r2SCAN-D4/SMD//B3LYP-D4 run on Si–O bond cleavage in Si(OH)F2-OH by HF with H3O⁺ in aqueous solution, with 3 extra waters treated explicitly, 1 mol L⁻¹ preassembled etchant, via an associative path other than the lowest path identified (remark: this method missed its lab check) finished: activation free energy at 25 °C (largest rise from the reactants or any earlier minimum) = 45.4 kJ/mol
ωB97M-V/SMD//B3LYP-D4 run on breaking of the Si-N bond of the SiN_x model cluster Si(NHSiH3)F2-NHSiH3 by the HF/H3O⁺ pair in water, 3 additional explicit water molecules, 1 M preassociated etchant, associative pathway (remark: this method missed its lab check; ωB97M-V's Si-N barriers are far below those from measured etch rates) finished: activation free energy at 25 °C (largest rise from the reactants or any earlier minimum) = 53.2 kJ/mol, base-10 logarithm of the per-bond Eyring rate in s⁻¹ at 25 °C and a pre-associated etchant concentration of 1 mol L⁻¹ = 3.5
ωB97M-V/SMD//B3LYP-D4 run on Si–H bond cleavage by H2O in the Si(GeH3)(OH)2–H cluster model of SiGe in aqueous solution, 3 additional explicit water molecules, pure water, associative mechanism (remark: this method missed its lab check) finished: activation free energy at 25 °C (largest rise from the reactants or any earlier minimum) = 100.7 kJ/mol, log10 of the reaction rate per bond in 1/s from the Eyring equation for pure water at 25 °C = -4.8
PBE0-D3(BJ)/SMD//B3LYP-D4 run on H2PO4⁻ attack on a Si(OH)3-OSi(OH)3 cluster representing SiO2 with Si–O bond rupture in aqueous medium, associative pathway, 3 additional explicit waters, etchant concentration 1 mol/L (remark: this method missed its lab check) finished: activation free energy at 25 °C (largest rise from the reactants or any earlier minimum) = 68.6 kJ/mol, log10 of the pseudo-first-order Eyring rate constant per bond in s⁻¹ at 25 °C and 1 mol/L etchant = 0.8
r2SCAN-D4/SMD//B3LYP-D4 run on the aqueous cleavage of the Si-C bond of Si(OH)3-CH2SiH3 (a cluster model of SiC or SiCO) by OH⁻ with N(CH3)4⁺, 3 further explicit waters, etchant at 1 mol/L, its parts already together, associative path (remark: this method missed its lab check) finished: activation free energy at 25 °C (largest rise from the reactants or any earlier minimum) = 109.2 kJ/mol, base-10 logarithm of the per-bond Eyring rate in s⁻¹ at 25 °C and a pre-associated etchant concentration of 1 mol L⁻¹ = -6.3
PBE0-D3(BJ)/SMD//B3LYP-D4 run on water-induced Ge–Ge bond scission in the Ge(GeH3)(OH)2-GeH3 cluster model of germanium in aqueous solution, pure water, 3 explicit water molecules added, direct adduct-free alternative to the lowest pathway identified (remark: this method missed its lab check; ωB97M-V's barriers for Ge and SiGe are far above those from measured etch rates) finished: activation free energy at 25 °C (largest rise from the reactants or any earlier minimum) = 132.2 kJ/mol
r2SCAN-D4/SMD//B3LYP-D4 run on aqueous Si–N bond cleavage in Si(NH2)3-NH2 (Si3N4 cluster model) by H2O with the assistance of H3PO4, associative pathway, 3 additional explicit waters, etchant concentration 1 mol/L (remark: this method missed its lab check; ωB97M-V's Si-N barriers are far below those from measured etch rates) finished: activation free energy at 25 °C (largest rise from the reactants or any earlier minimum) = 36.1 kJ/mol, log10 of the pseudo-first-order Eyring rate constant per bond in s⁻¹ at 25 °C and 1 mol/L etchant = 6.5
r2SCAN-D4/SMD//B3LYP-D4 run on reaction of HF with Si(OH)3–OSi(OH)3 (model compound for SiO2) that cleaves the Si–O linkage in aqueous solution, 1 M etchant, 3 more waters treated explicitly, associative channel, distinct from the lowest-lying path found (remark: this method missed its lab check) finished: activation free energy at 25 °C (largest rise from the reactants or any earlier minimum) = 53.9 kJ/mol